Compound & Symmetry & System & Method & Remark & Result \\
\hline
Hf2Cr3Mn & R-3m & Ta substituting for Hf, 1 in 8 & r2SCAN-L & doubtful: it includes the strain energy of another functional's geometry & energy of substitution 0.03 eV \\
(110)-oriented Sc₄FeZn₃ surface & P4/mmm, tetragonal & thickness t = 6.8 Å & PBEsol+DMFT & - & long-time d-shell moment in the paramagnet (maximum over sites) 0.754 μ_B; highest instantaneous on-site magnetic moment of the d electrons 1.874 μ_B; effective mass enhancement 1.210 \\